DFT (LDA) run on CoCuPd8 in Cmmm, at 6 GPa finished: density of electronic states g(E) within roughly 0.2 eV on either side of the Fermi level = 1.656 states/eV per atom, spin polarization near the Fermi level = -32.96 %, maximum site-projected spin moment = 1.991 μB
optB88-vdW run on cubic Mo1 Zn3 in Pm3̄m, no. 221 finished: density of electronic states g(E) within roughly 0.2 eV on either side of the Fermi level = 0.244 states/eV per atom, average v_F = 4.933 10⁵ m/s
HSE12s run on monoclinic In8 Pb1 Sn1 in C2/m, no. 12, -0.8% biaxial strain in the (010) plane finished: density of electronic states g(E) within roughly 0.2 eV on either side of the Fermi level = 0.403 states/eV per atom, average in-plane stress (tensile positive) = -0.422 GPa
hybrid DFT (HSE06) run on delta-WC, +1.6% uniaxial strain along [0001] finished: density of electronic states g(E) within roughly 0.2 eV on either side of the Fermi level = 0.078 states/eV per atom, E_strained − E_unstrained = 7.956 meV per atom, uniaxial tensile stress (negative in compression) = 15.47 GPa
MS-B86bl run on cubic Fe1 O6 Sr2 Zr1 in Fm3̄m, no. 225 finished: density of electronic states g(E) within roughly 0.2 eV on either side of the Fermi level = 0.391 states/eV per atom, spin polarization near the Fermi level = -100 %, maximum site-projected spin moment = 1.664 μB
DFT (r2SCAN) run on tetragonal Ag2 Si1 Sn1 Sr1 in I4mm, no. 107 finished: density of electronic states g(E) within roughly 0.2 eV on either side of the Fermi level = 0.309 states/eV per atom, Voigt–Reuss–Hill shear modulus = 32.20 GPa, isotropic Young's modulus in the Voigt–Reuss–Hill (VRH) scheme = 83.17 GPa, elastic tensor component C11 = 115.0 GPa, elastic tensor component C12 = 25.37 GPa, elastic tensor component C13 = 53.43 GPa
DFT (PBEsol) run on orthorhombic In1 Na1 S1 in Cmcm, no. 63 finished: density of electronic states g(E) within roughly 0.2 eV on either side of the Fermi level = 0.079 states/eV per atom
vdW-DF2 run on hexagonal Au1 Cu1 in P6̄m2, no. 187 finished: density of electronic states g(E) within roughly 0.2 eV on either side of the Fermi level = 0.309 states/eV per atom, average v_F = 11.37 10⁵ m/s, Drude ħω_p (rms average over x, y and z) = 7.930 eV, ab-plane unscreened plasma frequency = 7.923 eV, ω_p ∥ c = 7.944 eV, orientationally averaged ρλ figure of merit = 9.148 10⁻¹⁶ Ω m²
DFT (PBEsol) run on hexagonal Ge2 Pt3 Sn1 in P6/mmm, no. 191, on the lattice of SnCo3Ge2 finished: density of electronic states g(E) within roughly 0.2 eV on either side of the Fermi level = 0.526 states/eV per atom
SCAN run on hexagonal ordered Sn₀.₅Ge₀.₅ in P6̄m2, no. 187, -3% uniaxial strain along [0001] finished: density of electronic states g(E) within roughly 0.2 eV on either side of the Fermi level = 0.046 states/eV per atom
hybrid DFT (HSE06) run on LuCo2Ge2 in I4/mmm, +3% uniaxial strain along [001], other dimensions held finished: density of electronic states g(E) within roughly 0.2 eV on either side of the Fermi level = 0.233 states/eV per atom, E_strained − E_unstrained = 10.02 meV per atom, uniaxial tensile stress (negative in compression) = 6.802 GPa
hybrid DFT (HSE06) run on tetragonal C1 Ni2 in I4/mcm, no. 140 (remark: doubtful) finished: density of electronic states g(E) within roughly 0.2 eV on either side of the Fermi level = 0.132 states/eV per atom